Computed values

| formula | symmetry | method | formation energy [eV per atom] |
|---|---|---|---|
| Zr₅Al₂Te₂ | Cmce | r²SCAN | -0.76 |
| Pt₃Cu₂Ga | Cmmm | r²SCAN | -0.41 |